Calculations on V2AgO6 in P-1 (species: CO, start: crystal) with r²SCAN+U (remark: the crystal is unstable) yield a negative of the reaction energy for CO uptake of 3.72 eV per molecule.